r2SCAN predicts that PbHgSeS [Pm] has an energy of mixing from PbHgS2 and PbHgSe2 in the P3m1 structure of 4.143 meV/atom.